Crystal, Symmetry, Case, Theory, Remark, Result, observed
PtLaGe2As, "I4mm, #107", -, r2SCAN, -, enthalpy of formation -0.78 eV atom⁻¹, -
ordered Al0.5Ga0.5N, "P3m1, #156", 2/2 superlattice, PBEsol, -, atomic volume 10.9 Å³ per atom, -
TaMg2N3, "C2/c, #15", -, LDA, -, electron effective mass 0.56 m0, -
ordered Ta2Mo0.5W0.5, "Cmmm, #65", -, r²SCAN+SOC, -, atomic volume 17.2 Å³ per atom, -
Ca2SeF2, "P-3m1, #164", -, PBEsol, -, atomic volume 18.0 Å³ per atom, -
CaTiO3, R-3, -, r2SCAN, -, calculated min. direct gap 4.157 eV, "CaTiO3 (orthorhombic perovskite, Pnma): smallest direct gap = 3.5 eV (Gamma-Gamma, approximate)"
AlCo2La, "R-3m, #166", -, PBEsol, doubtful: it relaxed to a cell whose proportions differ from the given one's by over 8%, bulk modulus B 91 GPa, -
β-ZrBaP2O8, -, -, r2SCAN, -, atomic volume 15.1 Å³ per atom, -
Cd4Mg2SeSTe4, "Cm, #8", -, optB86b-vdW, doubtful: it includes the strain energy of another functional's geometry, enthalpy of formation -0.65 eV atom⁻¹, -
Al3Fe3Pt2RuTi3, "Imm2, #44", -, PET-OMat-S (machine-learned potential), -, Hill shear modulus 95.44 GPa; aggregate Young's modulus Y (VRH) 245.9 GPa; highest phonon frequency at q = 0 for the cell used in the calculation 364.6 cm-1; TiRuFeAl–TiPtFeAl mixing energy (F-43m endmembers as reference) -59.40 meV/atom; Poisson's ratio from the Hill-averaged bulk and shear moduli 0.288; aggregate compressional wave velocity VP 5.959 km s⁻¹, -
Ga2Mg2Se5, "P-3m1, #164", -, r²SCAN+D3(BJ), -, "softest optical mode frequency at q = 0 (negative if unstable) 28.05 cm-1; lattice thermal conductivity at 300 K, averaged over x, y and z 5.793 W/(m K); lattice thermal conductivity perpendicular to the c axis at 300 K 8.159 W/(m K); phonon thermal conductivity along the c-axis at 300 K 1.062 W/(m K); κl,avg (300 K, no isotope scattering) 5.949 W/(m K)", -
LaCo2SbAs, Fmm2, -, r2SCAN, -, magnetization M 0.38 Bohr magnetons per atom, -
TaHfS3Se, "P3m1, #156", -, r²SCAN+rVV10, -, softest optical mode frequency at q = 0 (negative if unstable) 24.42 cm-1, -
Nb4Ti, "C2/m, #12", -, HSEsol, -, atomic volume 17.3 Å³ per atom, -
PuCs2Cl6, "P-3m1, #164", "biaxial ε∥ = +2.4%, (11-20) plane", PET-OMat-S (machine-learned potential), -, strain energy 1.980 meV/atom; mean in-plane normal stress in the tension-positive convention 0.359 GPa, -
RbLiMoO4, I-4, -, PBEsol, -, electron effective mass 2.13 m0, -
ZnHg3TeSe3, Cm, -, PET-OMat-S (machine-learned potential), -, Hill shear modulus 16.26 GPa; aggregate Young's modulus Y (VRH) 43.16 GPa; Poisson's ratio from the Hill-averaged bulk and shear moduli 0.328; aggregate compressional wave velocity VP 2.994 km s⁻¹; transverse sound velocity vt of the polycrystalline aggregate 1.517 km s⁻¹; elastic Debye temperature θD 162.4 K, -
W3Nb, "Pm-3n, #223", -, MACE-MPA-0 (machine-learned potential), -, enthalpy of formation 0.20 eV atom⁻¹, -
Ti2WNbC4, "R3m, #160", -, HSE06, -, enthalpy of formation -0.66 eV atom⁻¹, -
Cr3N2, "R-3m, #166", -, PBEsol, doubtful, softest optical mode frequency at q = 0 (negative if unstable) 115.5 cm-1, -
RuW4, "I4/mmm, #139", -, r2SCAN, -, "near-Fermi-level density of states (DOS, window half-width ≈ 0.2 eV) 1.094 states/eV per atom; Drude plasma energy ħω_p averaged over directions 5.918 eV; basal-plane Drude plasma energy ħω_p 6.026 eV; free-carrier plasma energy in the c direction 5.696 eV; mean ρ0 × λ over crystal directions 6.656 10⁻¹⁶ Ω m²; product of resistivity and electron mean free path in the ab plane 6.472 10⁻¹⁶ Ω m²", -
PtPN, "P213, #198", -, PBEsol, -, enthalpy of formation -0.38 eV atom⁻¹, -
ordered In0.5Al0.5P, "P3m1, #156", [0001] axis strained uniaxially by -0.75%, PBEsol, -, strain energy 0.546 meV/atom; stress along the uniaxial loading direction (positive for tension) -1.012 GPa, -
SnHfS4, "P3m1, #156", [1-100] axis strained uniaxially by +4.5%, r²SCAN+D3(BJ), -, softest optical mode frequency at q = 0 (negative if unstable) 21.19 cm-1, -
ScBr2I, "C2/m, #12", -, HSE06+D3, -, mean bond length at the I site for 2-fold coordination 2.878 angstrom, -
Ga2NiS4, "C2/m, #12", [010] axis strained uniaxially by -3%, rVV10, -, atomic volume 19.8 Å³ per atom, -
Mo3Rh2Cu3, P-4m2, -, r²SCAN+SOC, -, atomic volume 13.7 Å³ per atom, -
ZnSr2BaSi2O8, "P-3m1, #164", "biaxial ε∥ = -2.25%, (11-20) plane", r2SCAN, -, strain energy 10.36 meV/atom; mean in-plane normal stress in the tension-positive convention -5.857 GPa, -
AgMgCsS2, "Cmme, #67", -, HISS+SOC, -, electron effective mass 0.46 m0, -
LiGeSb, P63mc, -, MACE-MPA-0 (machine-learned potential), -, bulk modulus B 29 GPa, -
SnSr4P, "P4/mmm, #123", -, MS2, -, calculated bandgap 0.00 eV, -
TiVCN, "R3m, #160", -, vdW-DF2, -, atomic volume 9.9 Å³ per atom, -